Simulation summary

At the HSE level, Zn_Hf defect near the interface between amorphous HfO2 and the amorphous InGa3Zn2O8 beneath it (5.6 Å from interface 2 in a-HfO2, coordinated by 7 O) (remark: one site in one model; the glass itself may hold the carrier; includes a wider rearrangement of the stack; involves a charge at which the stack's own anions bond to each other; not converged with the cell's size; this method missed its lab check; includes rebonding) shows a mass-weighted displacement ΔQ between charge states +2 and 0 of 17.8 amu^½ Å.
According to DD-r2SCAN, Zn-site Mo in wurtzite ZnO (overall spin moment 1 μB when the defect charge is +3, 2 μB when it is +2) has a mass-weighted displacement ΔQ between charge states +3 and +2 of 2.67 amu^½ Å and a peak atomic displacement for the +3/+2 charge-state pair of 0.20 Å.
According to HSE, a missing arsenic atom near the interface of Al0.25Ga0.75As coherently grown on GaAs(001) (2.1 Å from interface 1 on the Al0.25Ga0.75As side, at a site with 1 Al and 3 Ga nearest neighbours) (remark: one site in one model; not converged with the cell's size; this method missed its lab check; includes rebonding) has a mass-weighted displacement ΔQ between charge states -1 and -3 of 8.5 amu^½ Å.
According to DD-r2SCAN, Si-site B in 3C-SiC (F-43m) (overall spin moment 1 μB when the defect charge is 0, 0 μB when it is -1) has a mass-weighted displacement ΔQ between charge states 0 and -1 of 1.91 amu^½ Å and a peak atomic displacement for the 0/-1 charge-state pair of 0.38 Å.